DFT results

Sr5Ge2Te2 (space group Cmce) by DFT (r2SCAN) → compression modulus 37 GPa
tetragonal Sc4TcPt11 (space group I4/mmm, No. 139) by DFT (r2SCAN) → compression modulus 213 GPa
orthorhombic AgGa11O17 (space group Cmcm, No. 63) by DFT (r2SCAN) → compression modulus 133 GPa
rhombohedral CsGeCl3 by r2SCAN+rVV10 → compression modulus 15 GPa
cubic MgFeIr2 (space group Fm-3m, No. 225) by DFT (r2SCAN) → compression modulus 211 GPa
trigonal Ta7WSi16 (space group P3121, No. 152) by DFT-PBEsol → compression modulus 201 GPa
vacancy-ordered double perovskite Cs2TeCl6 (space group Fm-3m, No. 225) by DFT (r2SCAN) → compression modulus 12 GPa
tetragonal Ti3Cu2ZnGa6 (space group P4/mmm, No. 123) by r2SCAN+rVV10 → compression modulus 130 GPa
monoclinic Be2SnSiAs4 (space group C2, No. 5) by r2SCAN+rVV10 → compression modulus 77 GPa
monoclinic ZnInAsTe (space group Cc, No. 9) by r2SCAN+rVV10 → compression modulus 55 GPa
tetragonal Cs3Ga13As10 (space group P42/mmc, No. 131) by DFT (r2SCAN) → compression modulus 53 GPa
orthorhombic Ga4As2O9 (space group Cccm, No. 66) by DFT (r2SCAN) → compression modulus 132 GPa
triclinic PbCu6MnW8O32 (space group P1, No. 1) by r2SCAN+U → compression modulus 129 GPa
rhombohedral CsB4O6 (space group R-3c, No. 167) by DFT (r2SCAN) → compression modulus 44 GPa
monoclinic Ca3Al2P4 (space group C2/c, No. 15) by DFT (r2SCAN) → compression modulus 62 GPa
orthorhombic NbV7F16 (space group Immm, No. 71) by r2SCAN+U → compression modulus 104 GPa